[HISS] Co3Zn [R-3m], (11-20) surface, 3.8 Å film: E_vac − EF = 3.99 eV
[DFT-PBEsol] Ru6Ti5W, (001)-oriented slab, film thickness ~13 Å, {110}-oriented with respect to the parent cubic axes, Rh in place of the outermost Ru: E_vac − EF = 4.46 eV
[GAM] Co2PtPd [P4/nmm], (100) surface, 6.6 Å film: E_vac − EF = 4.56 eV
[DFT (LDA)] CoPt3(110) surface [P4/mmm, No. 123], d_slab = 5.8 Å: E_vac − EF = 5.67 eV
[r2SCAN+SOC] AuLa2Si2Zn(11-20) surface [P-6m2, No. 187], d_slab = 4.3 Å: E_vac − EF = 3.36 eV
[vdW-DF-cx] RhRuTiZn, (110)-oriented slab, thickness ~8 Å, Ni replacing the outermost Rh atoms: E_vac − EF = 4.07 eV
[DFT-PBEsol] CaMgY2(110) surface [P4/mmm, No. 123], d_slab = 10.6 Å: E_vac − EF = 3.07 eV
[DFT (LDA)] Ta4Ti4W3(110) surface [C2/m, No. 12], d_slab = 8.9 Å: E_vac − EF = 4.11 eV
[DFT-PBEsol] AlIr2Zn(110) surface [Fm-3m, No. 225], d_slab = 10.6 Å: E_vac − EF = 5.11 eV
[MS-PBEl] Ba3Sr, (001)-oriented slab, film thickness ~14 Å, {110}-oriented with respect to the parent cubic axes, Hg in place of the outermost Ba: E_vac − EF = 2.53 eV
[MS1] AuMgSr(001) surface [Pnma, No. 62], d_slab = 4.5 Å (remark: doubtful): E_vac − EF = 2.37 eV
[DFT-HSE06] AgNiZn4, (100)-oriented slab, ~13 Å thick ({001} of the parent tetragonal lattice), outermost Zn replaced by Cd: E_vac − EF = 3.69 eV
[DFT-PBEsol] Pd3Sb2(010) surface [Ibam, No. 72], d_slab = 16.3 Å: E_vac − EF = 4.57 eV
[DFT-PBEsol] Nb5Se4(001) surface [I4/m, No. 87], d_slab = 5.1 Å: E_vac − EF = 3.94 eV
[DFT-PBEsol] BaTe4U(100) surface [C2/m, No. 12], d_slab = 18.4 Å: E_vac − EF = 3.90 eV
[DFT-PBEsol] Co2Ni3Pt2(100) surface [C2/m, No. 12], d_slab = 12.0 Å: E_vac − EF = 4.79 eV